Calculated properties

Formula & Symmetry & System & Theory & Remark & Surface formation energy [J m⁻²] \\
\hline
orthorhombic CHf4N & Cmmm & (100)-oriented surface, 7.5 Å film & DFT (PBEsol) & - & 2.62 \\
B2 nickel monoaluminide & - & (110)-oriented surface, 22.3 Å film & WC & doubtful: it includes the strain energy of another functional's geometry & 1.75 \\
tetragonal HfNbO4 & I4_1/a & (001)-oriented surface, 10.4 Å film & WC & doubtful: it includes the strain energy of another functional's geometry & 1.35 \\
anti-ThCr2Si2-type BiCe2O2 & - & (101)-oriented surface, 3.9 Å film & MACE-MPA-0 (machine-learned potential) & - & 0.63 \\
wurtzite copper(I) chloride & - & (10-10)-oriented surface, 6.6 Å film & r2SCAN meta-GGA & doubtful: the cells may differ in a second way, such as a distortion that only some of them made, so their differences needn't come from the stated change & 0.09 \\
hexagonal magnesium telluride (MgTe) & P6_422 & (10-10)-oriented surface, 10.3 Å film & MS2 & doubtful: it includes the strain energy of another functional's geometry & 0.43 \\
MgZnSSe & P3m1 & (11-20) surface, 6.0 Å film & DFT (PBE) & - & 0.35 \\
rhombohedral CSi3 & R3m & (11-20)-oriented surface, 8.3 Å film & MACE-MPA-0 (machine-learned potential) & - & 0.94 \\
Al4P3As & R3m & (11-20) surface, 9.8 Å film & r2SCAN meta-GGA & doubtful: it includes the strain energy of another functional's geometry & 0.98 \\
orthorhombic Al2As3Ga & Imm2 & (100)-oriented surface, 4.0 Å film & PW91 & doubtful: it includes the strain energy of another functional's geometry & 0.58 \\
BeCd2SSe2 & Imm2 & (010) surface, 18.4 Å film & PET-OMat-S (machine-learned potential) & - & 0.31 \\
RbTiPBr2 & P-6m2 & (11-20) surface, 4.2 Å film & r2SCAN meta-GGA & doubtful: it includes the strain energy of another functional's geometry & 0.19 \\
trigonal Al3CoNi2 & P-3m1 & (10-10)-oriented surface, 7.0 Å film & DFT (PBEsol) & - & 2.21 \\
tetragonal MoSi4W & I4_1/amd & (001)-oriented surface, 15.6 Å film & MACE-MPA-0 (machine-learned potential) & - & 2.23 \\
SiGe2N4 & P21/m & (010) surface, 4.5 Å film & DFT (PBEsol) & - & 2.46 \\
tetragonal In3Mg & I4/mmm & (100)-oriented surface, 6.9 Å film & r2SCAN meta-GGA & - & 0.52 \\
rhombohedral HgSeTeZn & R3m & (11-20)-oriented surface, 4.4 Å film & PET-MAD-S 1.6+D3(BJ) (machine-learned potential) & - & 0.27 \\
tetragonal KNi2Se2 & I4/mmm & (100)-oriented surface, 7.7 Å film & WC & - & 0.48 \\
TaPt3 & Pmmn & (100) surface, 9.1 Å film & DFT (PBEsol) & - & 2.16 \\
CuAu-type BiNa & - & (110)-oriented surface, 4.8 Å film & DFT (PBEsol) & - & 0.29 \\
monoclinic AlGaInP3 & Cm & (010)-oriented surface, 5.9 Å film & DFT (PBEsol) & - & 0.88 \\
trigonal Al2Cu & P-3m1 & (10-10)-oriented surface, 5.0 Å film & DFT (PBEsol) & doubtful: it includes the strain energy of another functional's geometry & 1.34 \\
B2 IrAl & Pm-3m & (110) surface, 12.7 Å film & PET-MAD-S 1.6 (machine-learned potential) & - & 2.20 \\
rhombohedral CdO2Zn & R3m & (11-20)-oriented surface, 10.1 Å film & PBE+D3(BJ) & - & 1.05 \\